DFT results

Calculations on the band of the antisymmetric C-H stretch of CH3 bonded to C (12 modes per cell) at the reacting site after the step O-H* + Mo(NtBu)2(NMe2)2 → O-Mo(NtBu)2(NMe2)* + HNMe2 on OH-terminated α-cristobalite SiO2(101) with 4.9 single Si-OH groups per nm² (1.6 nm² surface cell) with r²SCAN+rVV10 (remark: the product may have lower forms) yield a mean length of the stretching bonds of 1.093 Å and a Cartesian force constant between the bond's two atoms (along the bond) of 29.9 eV/Å².